First-principles data

The reaction AsH3(g) → AsH2* + H* (dissociative adsorption) at the two atoms of one dimer (bare Ge and bare Ge) on clean Si(001)-2×1 (2.36 nm² cell) was studied in transition-state theory on HSE06-D3(BJ)//r2SCAN+rVV10 (remark: r2SCAN+rVV10 missed its lab check on barriers), where its log10 of the number of barrier crossings per second per free site from the gas at 1 Torr, 400 °C equals 3.9, its log10 of the number of barrier crossings per second per free site from the gas at 1 Torr, 600 °C equals 3.6, its log10 of the number of barrier crossings per second per free site from the gas at 1 Torr, 800 °C equals 3.5 and its log10 of the number of barrier crossings per second per free site from the gas at 1 Torr, 1000 °C equals 3.4.

Within transition-state theory on ωB97M-V//r2SCAN+rVV10, the reaction SiCl2(g) + H* → SiHCl2* (insertion in a surface bond) at a surface Si atom at a step's edge on H-terminated Si(001)-(2×1) stepped surface whose SB step edges are not rebonded (4.73 nm² surface cell) (remark: not checked against measurements) is found to have a log10 of the number of barrier crossings per second per free site from the gas at 1 Torr, 400 °C of -2.3, a log10 of the number of barrier crossings per second per free site from the gas at 1 Torr, 600 °C of -1.5, a log10 of the number of barrier crossings per second per free site from the gas at 1 Torr, 800 °C of -0.9, a log10 of the number of barrier crossings per second per free site from the gas at 1 Torr, 1000 °C of -0.5, a log10 of the rate constant in s⁻¹ from the adsorbed state at 400 °C of 6.1 and a log10 of the rate constant in s⁻¹ from the adsorbed state at 600 °C of 7.5.

Within transition-state theory on rev-vdW-DF2//r2SCAN+rVV10, the etch step (*O)3SiF + Cl2(g) → (*O)2SiClF + *OCl (Cl2 breaking the Si-O back bond) on amorphous SiO2 with 4.1 OH per nm² (at the Si that starts bonded to F at 1.58, O at 1.60, O at 1.61 and O at 1.63 Å, whose 1.63 Å bond breaks, 1.45 nm² cell) (remark: r2SCAN+rVV10 missed its lab check on barriers; a lower path may exist; one patch of a glass that a learned potential made; one site of one small amorphous model; the reference surface relaxed to a lower form; the surface is metastable, as it has a lower form) is found to have a decadic logarithm of the barrier-crossing frequency per vacant site in s⁻¹ from the gas at 1 Torr and 25 °C of -41.8, a decadic logarithm of the barrier-crossing frequency per vacant site in s⁻¹ from the gas at 1 Torr and 250 °C of -22.7, a decadic logarithm of the barrier-crossing frequency per vacant site in s⁻¹ from the gas at 1 Torr and 600 °C of -12.5, a log10 of the rate constant in s⁻¹ for reaction from the adsorbed state at 25 °C of -38.2, a log10 of the rate constant in s⁻¹ for reaction from the adsorbed state at 250 °C of -16.6 and a log10 of the rate constant in s⁻¹ for reaction from the adsorbed state at 600 °C of -5.1.

Within transition-state theory on rev-vdW-DF2//r2SCAN+rVV10, the etch step PF3(g) → F (on 1 Al) + PF2 (on 1 Al and 1 O) (PF3 breaking its P-F bond) on bare (0001)-oriented α-Al2O3 surface (1.37 nm² surface cell) (remark: not checked against measurements) is found to have a decadic logarithm of the barrier-crossing frequency per vacant site in s⁻¹ from the gas at 1 Torr and 600 °C of 3.5, a log10 of the rate constant in s⁻¹ for reaction from the adsorbed state at 25 °C of 8.7, a log10 of the rate constant in s⁻¹ for reaction from the adsorbed state at 250 °C of 10.0 and a log10 of the rate constant in s⁻¹ for reaction from the adsorbed state at 600 °C of 10.7.

Within transition-state theory on RPBE//r2SCAN+rVV10, the reaction GeH4(g) → GeH3* + H* (dissociative adsorption) at two bonded surface atoms (bare Ge and bare Ge) on otherwise H-terminated Ge(110) (1.36 nm² surface cell) (remark: r2SCAN+rVV10 missed its lab check on barriers) is found to have a log10 of the number of barrier crossings per second per free site from the gas at 1 Torr, 300 °C of -6.6, a log10 of the number of barrier crossings per second per free site from the gas at 1 Torr, 400 °C of -5.2 and a log10 of the number of barrier crossings per second per free site from the gas at 1 Torr, 500 °C of -4.1.

Within transition-state theory on RPBE//r2SCAN+rVV10, the reaction AsH3(g) → AsH2* + H* (dissociative adsorption; AsH2 goes to the Ge atom and H to the Sn atom) at neighbouring atoms of two dimers in one row (bare Ge and bare Sn) on clean Ge(001)-(2×1) (2.56 nm² surface cell) (remark: r2SCAN+rVV10 missed its lab check on barriers) is found to have a log10 of the number of barrier crossings per second per free site from the gas at 1 Torr, 300 °C of -1.9, a log10 of the number of barrier crossings per second per free site from the gas at 1 Torr, 400 °C of -1.3 and a log10 of the number of barrier crossings per second per free site from the gas at 1 Torr, 500 °C of -0.8.

Within transition-state theory on rev-vdW-DF2//r2SCAN+rVV10, the etch step (*N)2(*NH)Si(OCH3) + HF(g) → (*N)2(*NH)SiF + CH3OH(g) (HF replacing OCH3) on β-Si3N4(0001) with 6.0 × 10¹⁴ NH2/cm² and 6.0 × 10¹⁴ NH/cm² (1.50 nm² surface cell) (remark: r2SCAN+rVV10 missed its lab check on barriers) is found to have a decadic logarithm of the barrier-crossing frequency per vacant site in s⁻¹ from the gas at 1 Torr and 250 °C of -8.8, a decadic logarithm of the barrier-crossing frequency per vacant site in s⁻¹ from the gas at 1 Torr and 600 °C of -4.3, a log10 of the rate constant in s⁻¹ for reaction from the adsorbed state at 25 °C of -17.4, a log10 of the rate constant in s⁻¹ for reaction from the adsorbed state at 250 °C of -4.6 and a log10 of the rate constant in s⁻¹ for reaction from the adsorbed state at 600 °C of 2.2.

The etch step CF4(g) → CF3 (on 1 O) + F (on 1 Hf) (CF4 breaking its C-F bond) on bare m-HfO2(-111) surface (1.31 nm² surface cell) was studied in transition-state theory on HSE06-D3(BJ)//r2SCAN+rVV10 (remark: not checked against measurements), where its common logarithm of the reaction frequency per free site in s⁻¹ at 25 °C, gas supplied at 1 Torr equals -31.8, its common logarithm of the reaction frequency per free site in s⁻¹ at 250 °C, gas supplied at 1 Torr equals -17.2, its common logarithm of the reaction frequency per free site in s⁻¹ at 600 °C, gas supplied at 1 Torr equals -9.2, its log10 of the rate constant (s⁻¹) from the adsorbed state at 25 °C equals -25.3, its log10 of the rate constant (s⁻¹) from the adsorbed state at 250 °C equals -9.2 and its log10 of the rate constant (s⁻¹) from the adsorbed state at 600 °C equals -0.5.

Within transition-state theory on RPBE//r2SCAN+rVV10, the etch step CH3F(g) → CH3 (on 1 O) + F (on 2 Zn) (CH3F breaking its C-F bond) on clean wurtzite ZnO(10-10) surface (1.34 nm² surface cell) (remark: not checked against measurements) is found to have a decadic logarithm of the barrier-crossing frequency per vacant site in s⁻¹ from the gas at 1 Torr and 25 °C of -26.1, a decadic logarithm of the barrier-crossing frequency per vacant site in s⁻¹ from the gas at 1 Torr and 250 °C of -13.8 and a decadic logarithm of the barrier-crossing frequency per vacant site in s⁻¹ from the gas at 1 Torr and 600 °C of -6.9.

The reaction Ge2H6(g) → GeH3* + GeH3* (dissociative adsorption; GeH3 goes to the Ga atom and GeH3 to the Si atom) at the two atoms of one dimer (bare Si and bare Ga) on hydrogen-passivated (2×1) reconstruction of the silicon (001) surface, outside the reaction site (2.36 nm² surface cell) was studied in transition-state theory on r2SCAN+rVV10 (remark: this method missed its lab check on barriers), where its log10 of the number of barrier crossings per second per free site from the gas at 1 Torr, 400 °C equals 0.9, its log10 of the number of barrier crossings per second per free site from the gas at 1 Torr, 600 °C equals 1.2, its log10 of the number of barrier crossings per second per free site from the gas at 1 Torr, 800 °C equals 1.5, its log10 of the number of barrier crossings per second per free site from the gas at 1 Torr, 1000 °C equals 1.7, its log10 of the rate constant in s⁻¹ from the adsorbed state at 400 °C equals 8.2 and its log10 of the rate constant in s⁻¹ from the adsorbed state at 600 °C equals 9.3.

The reaction O-H* + ZnCl2 → O-ZnCl* + HCl (first ligand exchange) on hydroxylated (110) face of rutile SnO2 with 4.7 terminal OH and 4.7 bridging OH per nm² (1.29 nm² surface cell) was studied in transition-state theory on rev-vdW-DF2//r2SCAN+rVV10 (remark: r2SCAN+rVV10 missed its lab check on barriers; a higher saddle may lie on the way; sensitive to the slab's thickness; the products lie above the transition state), where its log10 of the number of barrier crossings per second per free site from the gas at 1 Torr, 300 °C equals 2.6, its log10 of the number of barrier crossings per second per free site from the gas at 1 Torr, 400 °C equals 2.5, its log10 of the rate constant in s⁻¹ from the adsorbed state at 100 °C equals -0.4, its log10 of the rate constant in s⁻¹ from the adsorbed state at 200 °C equals 2.3, its log10 of the rate constant in s⁻¹ from the adsorbed state at 300 °C equals 4.1 and its log10 of the rate constant in s⁻¹ from the adsorbed state at 400 °C equals 5.3.

The reaction AsH3(g) → AsH2* + H* (dissociative adsorption) at the two atoms of one dimer (bare Si and bare Si) on clean Si(001)-2×1, with one As atom in the nearest like top site that isn't bonded to the site (2.36 nm² cell) was studied in transition-state theory on HSE06-D3(BJ)//r2SCAN+rVV10 (remark: r2SCAN+rVV10 missed its lab check on barriers; a lower path may exist), where its log10 of the number of barrier crossings per second per free site from the gas at 1 Torr, 1000 °C equals 4.4.

Within transition-state theory on rev-vdW-DF2//r2SCAN+rVV10, the ligand transfer F* + BCl3 → Cl* + BFCl2, which hands Cl to a top Zr atom (originally bonded to 6 F; already with 2 Cl in place of as many F) on (100)-oriented β-ZrF4 surface (1.54 nm² surface cell) (remark: r2SCAN+rVV10 missed its lab check on barriers) is found to have a common logarithm of the reaction frequency per free site in s⁻¹ at 150 °C, gas supplied at 1 Torr of -5.5, a common logarithm of the reaction frequency per free site in s⁻¹ at 250 °C, gas supplied at 1 Torr of -4.2, a common logarithm of the reaction frequency per free site in s⁻¹ at 350 °C, gas supplied at 1 Torr of -3.3, a log10 of the rate constant (s⁻¹) from the adsorbed state at 150 °C of 1.9, a log10 of the rate constant (s⁻¹) from the adsorbed state at 250 °C of 3.8 and a log10 of the rate constant (s⁻¹) from the adsorbed state at 350 °C of 5.1.

The etch step SF6(g) → F (on 1 Ti) + SF5 (on 1 O) (SF6 breaking its S-F bond) on bare anatase TiO2(101) surface (1.16 nm² surface cell) was studied in transition-state theory on HSE06-D3(BJ)//r2SCAN+rVV10 (remark: not checked against measurements), where its common logarithm of the reaction frequency per free site in s⁻¹ at 25 °C, gas supplied at 1 Torr equals -38.0, its common logarithm of the reaction frequency per free site in s⁻¹ at 250 °C, gas supplied at 1 Torr equals -20.5, its common logarithm of the reaction frequency per free site in s⁻¹ at 600 °C, gas supplied at 1 Torr equals -10.9, its log10 of the rate constant (s⁻¹) from the adsorbed state at 25 °C equals -32.5, its log10 of the rate constant (s⁻¹) from the adsorbed state at 250 °C equals -13.1 and its log10 of the rate constant (s⁻¹) from the adsorbed state at 600 °C equals -2.7.

Within transition-state theory on RPBE//r2SCAN+rVV10, the reaction N-AlCl2* + NH3 → N-AlCl(NH2)* + HCl (co-reactant's ligand exchange; following N-H* + AlCl3 → N-AlCl2* + HCl; the grafted Al is bonded to one N and two NH2 of the surface) on NH2/H-terminated AlN(10-10), with one NH2 per surface Al and one H per surface N (0.93 nm² surface cell) (remark: r2SCAN+rVV10 missed its lab check on barriers; a higher saddle may lie on the way; the products lie above the transition state) is found to have a log10 of the number of barrier crossings per second per free site from the gas at 1 Torr, 100 °C of -11.4, a log10 of the number of barrier crossings per second per free site from the gas at 1 Torr, 200 °C of -8.6, a log10 of the number of barrier crossings per second per free site from the gas at 1 Torr, 300 °C of -6.8 and a log10 of the number of barrier crossings per second per free site from the gas at 1 Torr, 400 °C of -5.5.

The reaction GeH4(g) → GeH3* + H* (dissociative adsorption; GeH3 goes to the Ge atom and H to the Ga atom) at the two atoms of one dimer (bare Ge and bare Ga) on clean Ge(001)-(2×1) (2.56 nm² surface cell) was studied in transition-state theory on HSE06-D3(BJ)//r2SCAN+rVV10 (remark: r2SCAN+rVV10 missed its lab check on barriers; a lower path may exist), where its log10 of the number of barrier crossings per second per free site from the gas at 1 Torr, 300 °C equals -0.6, its log10 of the number of barrier crossings per second per free site from the gas at 1 Torr, 400 °C equals 0.0, its log10 of the number of barrier crossings per second per free site from the gas at 1 Torr, 500 °C equals 0.4, its log10 of the rate constant in s⁻¹ from the adsorbed state at 300 °C equals 4.6, its log10 of the rate constant in s⁻¹ from the adsorbed state at 400 °C equals 5.7 and its log10 of the rate constant in s⁻¹ from the adsorbed state at 500 °C equals 6.5.

Within transition-state theory on ωB97M-V//r2SCAN+rVV10, the reaction SiH4(g) → SiH3* + H* (dissociative adsorption) at two neighbouring atoms of a step's edge (bare Si and bare Si) on stepped 4H-SiC(000-1) surface with bilayer steps, H-terminated except at the reaction site (2.62 nm² surface cell) (remark: r2SCAN+rVV10 missed its lab check on barriers; a barrierless path may exist; a spin crossing wasn't calculated; a structure isn't fully relaxed; its electronic state is in doubt) is found to have a log10 of the number of barrier crossings per second per free site from the gas at 1 Torr, 1100 °C of 3.8, a log10 of the number of barrier crossings per second per free site from the gas at 1 Torr, 1350 °C of 3.8 and a log10 of the number of barrier crossings per second per free site from the gas at 1 Torr, 1600 °C of 3.9.

Within transition-state theory on rev-vdW-DF2//r2SCAN+rVV10, the reaction Zn(CH3)2(g) → ZnCH3* + CH3* (dissociative adsorption) at the two atoms of one dimer (bare As and bare As) on bare c(4×4)β-reconstructed GaAs(001) surface (mid-block dimer, 1.28 nm² periodic cell) (remark: r2SCAN+rVV10 missed its lab check on barriers; other bonds change too) is found to have a log10 of the number of barrier crossings per second per free site from the gas at 1 Torr, 400 °C of -4.8, a log10 of the number of barrier crossings per second per free site from the gas at 1 Torr, 550 °C of -3.5, a log10 of the number of barrier crossings per second per free site from the gas at 1 Torr, 700 °C of -2.6, a log10 of the rate constant in s⁻¹ from the adsorbed state at 400 °C of 3.6, a log10 of the rate constant in s⁻¹ from the adsorbed state at 550 °C of 5.2 and a log10 of the rate constant in s⁻¹ from the adsorbed state at 700 °C of 6.4.

The reaction MeOH → OMe* + H* (dissociative adsorption) on Ru(0001) with a 0.25 ML p(2×2) O overlayer in hcp hollow sites (1.01 nm² surface cell) was studied in transition-state theory on RPBE//r2SCAN+rVV10 (remark: r2SCAN+rVV10 missed its lab check on barriers), where its log10 of the number of barrier crossings per second per free site from the gas at 1 Torr, 300 °C equals -2.5, its log10 of the number of barrier crossings per second per free site from the gas at 1 Torr, 400 °C equals -1.9, its log10 of the rate constant in s⁻¹ from the adsorbed state at 100 °C equals 4.4, its log10 of the rate constant in s⁻¹ from the adsorbed state at 200 °C equals 6.2, its log10 of the rate constant in s⁻¹ from the adsorbed state at 300 °C equals 7.4 and its log10 of the rate constant in s⁻¹ from the adsorbed state at 400 °C equals 8.2.

The ligand transfer F* + SiCl2(CH3)2 → Cl* + SiFCl(CH3)2, which hands Cl to the added Al atom (originally bonded to 5 F) on α-AlF3(01-12) with one added AlF3 unit (1.92 nm² cell) was studied in transition-state theory on rev-vdW-DF2//r2SCAN+rVV10 (remark: r2SCAN+rVV10 missed its lab check on barriers; the barrier may be largely the molecule's release from another site), where its common logarithm of the reaction frequency per free site in s⁻¹ at 150 °C, gas supplied at 1 Torr equals -9.2, its common logarithm of the reaction frequency per free site in s⁻¹ at 250 °C, gas supplied at 1 Torr equals -7.3, its common logarithm of the reaction frequency per free site in s⁻¹ at 350 °C, gas supplied at 1 Torr equals -6.0, its log10 of the rate constant (s⁻¹) from the adsorbed state at 150 °C equals -5.3, its log10 of the rate constant (s⁻¹) from the adsorbed state at 250 °C equals -1.8 and its log10 of the rate constant (s⁻¹) from the adsorbed state at 350 °C equals 0.5.